compound & system & functional & remark & result \\
\hline
non-polar orthorhombic (Pbcn) Hf0.5Zr0.5O2 with Ce on 6.25% of the cation sites & stress-free, one quasi-random Hf15Zr15Ce2O64 cell & HSE06 on r2SCAN+rVV10 geometries & not checked against measurements & theoretical band gap Eg (counting any defect levels) 4.2 eV \\
porous organosilicate glass (SiCOH) with two methyl groups to three Si (modelled as Si27C18O45H54) & one H2 molecule & r2SCAN+rVV10 & not checked against measurements; the glass is a bond-switching model & E(host + gas) − E(host) − E(free gas) at the most stable site (median of 5 cells) -0.09 eV; zero-point-corrected solution energy at the lowest-energy site (gas-phase reference, negative when bound, median over 5 cells) -0.04 eV \\